Calculated properties

With r2SCAN, we obtain for NaRu2P2 (space group I4/mmm, no. 139) a D_calc of 6.15 g/cm³, an E_compound − E_competing phases of -39 meV atom⁻¹, an energy of cohesion of 4.79 eV per atom and a DOS at E_F of 0.47 per eV per atom.
With r2SCAN, we obtain for SrGaSi (space group P-6m2, no. 187) a flat-surface solar absorptance of 57 %, a plasmonic quality factor −ε_1/ε_2 at 555 nm of 0.00, a reflectance (555 nm) of 30 %, a visible light transmittance of a film 10 nm thick of 37 % and a polarization contrast in reflectance at 555 nm of 22 points.